Computed values

MgSeO3 [Pnma, No. 62]; r²SCAN+rVV10; density: 4.48 g/cm³; energy above competing phases: 17 meV/atom; cohesive energy: 4.43 eV/atom